Computed values

When the neutral V(Te) defect in Rb2TeBr4I2 (No. 87) (vs. pure elements, 36 atoms/cell) is calculated with r²SCAN, the defect formation enthalpy ΔH_f is 2.4 eV.
We ran r²SCAN on the FeTiP (10-10) surface (No. 189) (film thickness 20.4 Å) (remark: doubtful) and found that its magnetic moment per atom is 0.4 Bohr magnetons per atom.
When the Al(In) defect in InRhFeHf (No. 216) (substituted fraction x = 1/8) is calculated with r²SCAN, the lattice parameter a is 6.294 Å, the ⟨d_NN⟩ (dopant site, 8-fold coordination) is 2.659 Å and the relative change in volume per atom is -1.098 %.
We ran HSEsol on the (100) surface of ScNbPt2Sn2 (Pmn21) (8.8 Å film) and found that its IP is 4.3 eV.
When the Sc2Sr2BaO6 (1 0 1) surface (No. 139) (film thickness 4.0 Å) is calculated with r²SCAN+D3(BJ)-ATM, the γ_surf is 0.9 J m-2.
When a neutral Ge vacancy (site 4 of 9) in Ge9Si7 (Cm) (48-atom cell, Si-rich) is calculated with PET-MAD-S 1.6 (machine-learned potential), the defect formation enthalpy ΔH_f is 3.1 eV.
We ran r²SCAN+rVV10 on the Ru(Fe) defect in Al2Fe3Ge (No. 194) (substituted fraction x = 1/18) and found that its mean density of states in a window of roughly ±0.4 eV centred on E_F is 0.471 states/eV per atom, its degree of spin polarisation around E_F is -21.31 %, its net spin magnetisation per cell is 32.72 μ_B and its largest local spin magnetic moment μ_spin is 2.175 μ_B.
We ran optB88-vdW on a neutral Pt-on-Nb antisite (site 2 of 2) in a sheet of PtSnNb2S8 (36-atom cell) and found that its workfunction is 5.8 eV.
When the Rh(Zn) defect in chalcopyrite zinc germanium diarsenide (No. 122) (substituted fraction x = 1/8) is calculated with BEEF-vdW (remark: doubtful: it includes the strain energy of another functional's geometry), the substitution energy E_sub is 0.7 eV.
When Ag2CdGeTe4 (Fmm2) is calculated with GGA-PBEsol, the cell volume per atom is 31 A^3/atom.
We ran LAK on IrSr4S6 (No. 167) (remark: doubtful: the average over energy may be far from the value at the Fermi level itself, and can even change the other way) and found that its mean density of states in a window of roughly ±0.4 eV centred on E_F is 0.577 states/eV per atom.
When the As(Bi) defect in BiInNa2I6 (No. 146) (substituted fraction x = 1/4) is calculated with HSE06, the computed widest gap in the density of states around E_F is 1.955 eV and the computed energy gap between occupied and unoccupied states is 1.955 eV.
When a neutral Fe vacancy (site 1 of 3) in Fe5Co (P4/mmm) (24-atom cell) is calculated with GGA-PBEsol, the mean density of states in a window of roughly ±0.4 eV centred on E_F is 0.892 states/eV per atom, the degree of spin polarisation around E_F is -5.13 %, the net spin magnetisation per cell is 52.48 μ_B and the largest local spin magnetic moment μ_spin is 2.603 μ_B.
When Rh2NiAl3 (P4/mmm) is calculated with r²SCAN, the lattice parameter a is 2.962 Å and the unit cell dimension c is 8.714 Å.
We ran GGA-PBEsol on Zn2GeSiAs4 (No. 1) and found that its E_form is -0.1 eV per atom.
When Ti substituting for In (next to 3 As and 1 P) in In4Ga2PAs5 (C2) (1 in 12) is calculated with GGA-PBEsol (remark: doubtful: the moment doesn't fit the electron count, so bands are partly filled on this k-mesh), the net spin magnetisation per cell is 0.833 μ_B and the largest local spin magnetic moment μ_spin is 0.591 μ_B.
When the (10-10) surface of Pd2Ag7 (P-31m) (17.0 Å film) is calculated with HSE06, the workfunction is 4.2 eV.
We ran r²SCAN on the Mn(Ti) defect in gamma′-Co3Ti (substituted fraction x = 1/8) (remark: doubtful) and found that its lattice parameter a is 3.595 Å, its ⟨d_NN⟩ (dopant site, 12-fold coordination) is 2.537 Å and its relative change in volume per atom is 0.519 %.
We ran r²SCAN+D3(BJ)-ATM on the Pd3V2 (1 1 0) surface (No. 139) (film thickness 3.8 Å) (remark: doubtful: it includes the strain energy of another functional's geometry) and found that its γ_surf is 2.4 J m-2.
When the neutral Co(Zr) defect (14-fold site) in Sn2CoZr6 (No. 189) (vs. pure elements, 27 atoms/cell) is calculated with r²SCAN, the defect formation enthalpy ΔH_f is 1.4 eV.
We ran GGA-PBEsol on the scheelite-type barium tungsten oxide (0 0 1) surface (No. 88) (film thickness 12.5 Å) and found that its γ_surf is 0.4 J m-2.
When the neutral O(i) defect in AlGa7N6P2 (No. 6) (calculated in a cell of 32 atoms) is calculated with HISS, the computed energy gap between occupied and unoccupied states is 1.244 eV.
We ran r²SCAN on YVO4 (C2/c) and found that its lattice parameter a is 7.119 Å, its b lattice parameter is 11.20 Å and its unit cell dimension c is 5.034 Å.
We ran PET-OMat-S (machine-learned potential) on the InAgBa4 (1 0 1) surface (No. 123) (film thickness 15.9 Å) and found that its γ_surf is 0.3 J m-2.